formula	space group	method	remark	energy of mixing from WO3 and MoO3 in the Pm-3m structure [meV/atom]
Mo2 O9 W1	P-3m1	DFT (PBEsol)	doubtful: the cell and its end members may not have kept one structure	1.651
MoW3O12	Im-3m	DFT (r2SCAN)	doubtful: the cell and its end members may not have kept one structure	1.122
MoWO6	P4/mmm	DFT (r2SCAN)	-	1.484
ordered Mo0.75W0.25O3	Im-3m	RPBE	doubtful: it includes the strain energy of another functional's geometry	1.174
Mo1 O9 W2	P-3m1	DFT (PBEsol)	doubtful: the cell and its end members may not have kept one structure	1.512